Within HSE06, Zn$_{\mathrm{Hf}}$ in HfZrO$_{4}$ (Pc, monoclinic) (polar orthorhombic phase, Hf and Zr in alternate (001) planes, charge -1, spin 1/2, about C1 symmetry, nucleus: O with 2 Hf at 2.02 to 2.22 Å and 1 Zr at 2.17 Å, 2.59 Å from the atom with the most spin) (remark: this charge is never the stable one) is found to have a net p spin on the atom (in its PAW sphere) of 0.065 electrons.

Within HSE06, a S$_{\mathrm{O}}$-Hf$_{\mathrm{Si}}$ pair in α-quartz SiO$_{2}$ (P3$_{2}$21, trigonal) (charge +3, spin 1/2, about C1 symmetry, nucleus: O with 1 S at 1.58 Å and 1 Si at 1.74 Å, 1.58 Å from the atom with the most spin) is found to have a net p spin on the atom (in its PAW sphere) of 0.142 electrons.

Within HSE06, a Zn$_{\mathrm{Al}}$-N$_{\mathrm{O}}$ pair in α-Al$_{2}$O$_{3}$ (charge +1, spin 1/2, about C1 symmetry, nucleus: O with 4 Al at 1.85 to 2.01 Å, 2.59 Å from the atom with the most spin) (remark: this charge is never the stable one) is found to have a net p spin on the atom (in its PAW sphere) of 0.037 electrons.

S on O's site next to Si on Hf's site in monoclinic HfO2 (P21/c) (charge +1, spin 1/2, on the O site with 4 Hf at a mean 2.20 Å, about C1 symmetry, nucleus: O with 3 Hf at 2.04 to 2.18 Å, 2.74 Å from the atom with the most spin) was studied in HSE06 (remark: this charge is never the stable one), where its net p spin on the atom (in its PAW sphere) equals 0.008 electrons.

Within HSE06, B on Ga's site next to Fe on Ga's site in wurtzite GaN (P63mc) (charge +1, spin 3, about C1 symmetry, nucleus: N with 3 Ga at 1.93 Å, 3.83 Å from the atom with the most spin) (remark: a state with opposed spins is lower; not HSE06's ground state) is found to have a net p spin on the atom (in its PAW sphere) of 0.527 electrons.

A N$_{\mathrm{O}}$-Ga$_{\mathrm{Mg}}$ pair in MgO (charge +1, spin 1/2, about C2v symmetry, nucleus: N with 1 Ga at 1.99 Å and 5 Mg at 2.17 to 2.22 Å, part of the defect and with the most spin) was studied in HSE06, where its net p spin on the atom (in its PAW sphere) equals 0.509 electrons.

Within HSE06, a Zr$_{\mathrm{Y}}$-Hf$_{\mathrm{Y}}$ pair in cubic Y$_{2}$O$_{3}$ (charge +1, spin 1/2, on the Y site with 6 O at a mean 2.28 Å and the Y site with 6 O at a mean 2.28 Å, about C1 symmetry, nucleus: O with 1 Zr at 2.26 Å and 3 Y at 2.28 to 2.36 Å, 2.26 Å from the atom with the most spin) is found to have a net p spin on the atom (in its PAW sphere) of 0.005 electrons.

Within HSE06, Cu on Ge's site in rutile GeO2 (P42/mnm) (charge +1, spin 2, about C2v symmetry, nucleus: O with 3 Ge at 1.87 to 1.90 Å, 4.34 Å from the atom with the most spin, mean of 2 alike) is found to have a net p spin on the atom (in its PAW sphere) of 0.015 electrons.

A Si$_{\mathrm{Al}}$-Ge$_{\mathrm{Al}}$ pair in AlN (charge -1, spin 1/2, about Cs symmetry, nucleus: N with 1 Si at 1.68 Å and 2 Al at 1.84 Å, 2.62 Å from the atom with the most spin) was studied in HSE06 (remark: this charge is never the stable one), where its net p spin on the atom (in its PAW sphere) equals 0.045 electrons.

Mg$_{\mathrm{B}}$ in h-BN (P6$_{3}$/mmc, hexagonal) (at the measured lattice, charge 0, spin 1/2, about C1 symmetry, nucleus: N with 2 B at 1.42 to 1.43 Å and 1 Mg at 1.99 Å, with the most spin) was studied in HSE06, where its net p spin on the atom (in its PAW sphere) equals 0.434 electrons.

Within HSE06, Ir on Zr's site in monoclinic ZrO2 (P21/c) (charge -2, spin 1/2, about C1 symmetry, nucleus: O with 1 Ir at 1.93 Å and 2 Zr at 2.03 to 2.14 Å, 1.93 Å from the atom with the most spin) (remark: this charge is never the stable one) is found to have a net p spin on the atom (in its PAW sphere) of 0.065 electrons.

Within HSE06, a Fe$_{\mathrm{Ga}}$-Ca$_{\mathrm{Ga}}$ pair in monoclinic Ga$_{2}$O$_{3}$ (charge +1, spin 3/2, on the Ga site with 6 O at a mean 2.00 Å and the Ga site with 6 O at a mean 2.00 Å, about C1 symmetry, nucleus: O with 1 Fe at 1.74 Å, 1 Ga at 1.92 Å and 1 Ca at 2.28 Å, 1.74 Å from the atom with the most spin) (remark: the ground state is unsure) is found to have a net p spin on the atom (in its PAW sphere) of 0.162 electrons.